r²SCAN shifted to the HSE06 gap gives Li2CeSmSe4 [#10] (remark: 4f levels left out) a calculated optical absorption onset relative to E_g of 0.31 eV, a photon energy hν at the 10 per micron onset of direct absorption of 4.44 eV, a direct absorption coefficient at 589 nm of 0.00 per μm and a η_max of an ideal 0.5 μm thick solar cell (direct transitions only) of 7.7 %.
r²SCAN shifted to the HSE06 gap predicts that chalcopyrite CuInS2 has a calculated optical absorption onset relative to E_g of 0.02 eV, a photon energy hν at the 10 per micron onset of direct absorption of 2.40 eV, a direct absorption coefficient at 589 nm of 8.1 per μm and a η_max of an ideal 0.5 μm thick solar cell (direct transitions only) of 32.5 %.
r²SCAN+U+rVV10 shifted to the HSE06 gap predicts that Li2MnI5 [#8] has a calculated optical absorption onset relative to E_g of 0.20 eV, a photon energy hν at the 10 per micron onset of direct absorption of 0.93 eV, a direct absorption coefficient at 589 nm of 14 per μm and a η_max of an ideal 0.5 μm thick solar cell (direct transitions only) of 16.2 %.
r²SCAN shifted to the HSE06 gap gives Cu2ZnGeSe4 [#82] a calculated optical absorption onset relative to E_g of 0.07 eV, a photon energy hν at the 10 per micron onset of direct absorption of 1.89 eV, a direct absorption coefficient at 589 nm of 21 per μm and a η_max of an ideal 0.5 μm thick solar cell (direct transitions only) of 30.5 %.